Calculated properties

With SevenNet-l3i5 (machine-learned potential), we obtain for rhombohedral Li2TaNbO6 [R3] a V/N of 11.0 Å³ per atom. With MACE-MPA-0 (machine-learned potential), we obtain for trigonal Sb2AlP2As [P3m1] (remark: doubtful: it relaxed to a cell whose proportions differ from the given one's by over 8%) a V/N of 29.0 Å³ per atom. With PBE+D3(BJ), we obtain for tetragonal SnCdO2 [P4mm] a V/N of 17.0 Å³ per atom. Calculations on monoclinic Y2TaNbO8 [P2] (under 4 GPa) with DFT-PBEsol yield a V/N of 11.8 Å³ per atom.